Computed values

When Zn2Cd2S2SeTe (Amm2) is calculated with r²SCAN, the formation energy from the elements is -0.73 eV/atom.
We ran r²SCAN on Co3RuNi4Si4 (Pm) (remark: doubtful: the cells may be in different spin or electronic states, so their differences needn't come from the stated change) and found that its average DOS within approximately ±0.4 eV of the Fermi level is 0.466 states/eV per atom.